{"formula": "Sr-Ga-Al compound Sr₂GaAl₇", "sg": "P-4m2", "case": "point defect V_Al× (site 4 of 5), relative to the pure elements, supercell of 40 atoms", "xc": "BEEF-vdW", "remark": "doubtful", "formation energy [eV]": 1.01}
{"formula": "Ca₆SeTe₅", "sg": "C2/m", "xc": "DFT (PBEsol)", "lowest optical phonon at the zone centre (negative if imaginary) [cm⁻¹]": 69.99}
{"formula": "scandium indium aluminum nitride ScIn₂AlN₄", "sg": "R3m", "case": "(11-20) slab, slab thickness = 7.9 Å", "xc": "hybrid DFT (HSE06)", "remark": "doubtful: the k-mesh, or the interpolation on it, may be too coarse", "calculated band gap [eV]": 0.34}
{"formula": "Ti-Ta-Al compound TiTaAl", "sg": "P6₃/mmc", "case": "(10-10) slab, slab thickness = 15.8 Å", "xc": "HSE12", "density of states within about 0.2 eV of the Fermi level [states/eV per atom]": 0.395}